Simulation summary

Crystal	Space group	Theory	Result
rhombohedral Sb2AsP	R3m, rhombohedral	r2SCAN+rVV10	nearest neighbours (Sb–P) 2.64 Å; nearest neighbours (Sb–As) 2.70 Å
monoclinic Na3Pa2NpTe6	C2/m, monoclinic	r2SCAN+rVV10	nearest neighbours (Pa–Te) 3.11 Å; nearest neighbours (Np–Te) 3.15 Å; nearest neighbours (Na–Te) 3.17 Å
tetragonal Ti2NbAu	P4/mmm, tetragonal	r2SCAN meta-GGA	nearest neighbours (Ti–Nb) 2.78 Å; nearest neighbours (Ti–Au) 2.84 Å
orthorhombic V14WCr	Cmmm, orthorhombic	r2SCAN meta-GGA	nearest neighbours (V–Cr) 2.54 Å; nearest neighbours (V–V) 2.56 Å; nearest neighbours (V–W) 2.58 Å
Ra2CrNpO6	Fm-3m	r2SCAN+U	nearest neighbours (Cr–O) 2.05 Å; nearest neighbours (Np–O) 2.15 Å; nearest neighbours (Ra–O) 2.97 Å
rhombohedral MgMnSe2	R3m, rhombohedral	r2SCAN+rVV10	nearest neighbours (Mn–Se) 2.53 Å; nearest neighbours (Mg–Se) 2.55 Å
tetragonal La3Co2Si2N3	I4/mmm, tetragonal	r2SCAN meta-GGA	nearest neighbours (Si–N) 1.77 Å; nearest neighbours (Co–Si) 2.24 Å; nearest neighbours (La–N) 2.49 Å
orthorhombic Ca3PbTe4	Cmmm, orthorhombic	r2SCAN+rVV10	nearest neighbours (Ca–Te) 3.16 Å; nearest neighbours (Pb–Te) 3.23 Å